First-principles data

Q: What does r2SCAN give for Ba4AlSi3 (space group Amm2)?
A: The density is 4.12 g/cm³, the energy above competing phases is 20 meV/atom, the cohesive energy is 3.68 eV/atom and the states at Fermi level is 0.43 per eV per atom.

Q: What does r2SCAN give for AuZnGe (space group F-43m)?
A: The density is 9.92 g/cm³, the energy above competing phases is 97 meV/atom, the cohesive energy is 2.98 eV/atom and the states at Fermi level is 0.27 per eV per atom.